formula; symmetry; case; functional; remark; result
defect chalcopyrite cadmium indium telluride; I-4; at 2 GPa; r2SCAN meta-GGA; -; change in volume -6.404 %
Sr₂PdPtAs₂; Pc; -; optB88-vdW; -; density of states within about 0.4 eV of the Fermi level 0.428 states/eV per atom
ZrNbSe4; I-4m2; -1.5% uniaxial strain along [001]; DFT (PBEsol); -; phonon-limited resistivity at 300 K 124.5 μΩ cm
Ta3C2Si; P63/mmc; -; r2SCAN meta-GGA; -; density of states within about 0.4 eV of the Fermi level 0.436 states/eV per atom
Cd2Zn; C2/m; -; DFT (PBEsol); -; mean distance from the Cd site to its 12 nearest neighbours 3.052 Å
TaSi; Pnma; -; vdW-DF2; -; volume 16.2 Å³/atom
Sr₂Y₂AgAuSe₆; Amm2; -; HSE06 hybrid DFT; -; energy of formation -1.68 eV/atom
Ba₂Cu₂HfSe₄S; Cm; -; r2SCAN meta-GGA; -; "density 6.261 g/cm³; mean distance to the nearest neighbour 2.562 Å; lattice constant a 14.06 Å; lattice constant b 4.077 Å; lattice constant c 9.552 Å; β of the conventional cell 116.0 °"
ordered MoSn₁.₅Si₀.₅; Fmm2; -; r2SCAN meta-GGA; -; volume 19.4 Å³/atom
ZrTiSe₂Te₂; P3m1; uniaxial strain ε = -0.5% along [11-20]; rVV10; -; "density of states within about 0.2 eV of the Fermi level 0.364 states/eV per atom; energy relative to the unstrained cell 0.128 meV/atom; uniaxial stress, positive in tension -0.337 GPa"
CsSrCl₃ (cesium strontium chloride); P4/mbm; -; MS1; -; computed smallest direct gap 6.129 eV
Fe3Ga; Immm; +2% uniaxial strain along [010]; r2SCAN meta-GGA; -; lowest optical phonon at the zone centre (negative if imaginary) 124.3 cm⁻¹
CaMgGa₃; I-4m2; -; HSE12; -; "elastic constant C33 137.1 GPa; elastic constant C44 45.02 GPa; Poisson's ratio (Hill average) 0.185; longitudinal speed of sound in a polycrystal 5.079 km/s; transverse speed of sound in a polycrystal 3.159 km/s; elastic Debye temperature 376.1 K"
In₂GaAlSb₄; Pmm2; -; PET-MAD-S 1.6 (machine-learned potential); -; elastic Debye temperature 224.3 K
CrMoNi₈; P4/m; -; HSE06 hybrid DFT; -; computed band gap 0.00 eV
W₄Nb₇Mo; I4/mmm; -; HSE06 hybrid DFT; -; energy of formation -0.04 eV/atom
NiPd₂Zn; Fm-3m; lattice fixed to that of NiAu₂Zn; LAK; -; net moment 0.24 μB/atom
NbPt₂; P6/mmm; at 12 GPa; r2SCAN meta-GGA; -; lowest optical phonon at the zone centre (negative if imaginary) 37.46 cm⁻¹
Mg₂SiGeBi₄; I-4; -; r2SCAN meta-GGA; -; energy of formation 0.07 eV/atom
InAl₃AsBi₃; R3m; -; r2SCAN meta-GGA; without LO-TO splitting; top optical phonon 342 cm-1
CsNbCl₆ (cesium hexachloroniobate(V)); R-3; at 8 GPa; DFT (PBEsol); -; lowest optical phonon at the zone centre (negative if imaginary) 84.95 cm⁻¹
ScSnIO₆; P312; -; MS1; -; hole mass (harmonic mean over directions) 0.524 m_e
LiAg₃TiSe₄; P-43m; -; DFT (PBEsol); -; bulk modulus 35 GPa
Mg₂Bi₂O₇; C2/m; -; HSE06 hybrid DFT; -; lowest optical phonon at the zone centre (negative if imaginary) -86.28 cm⁻¹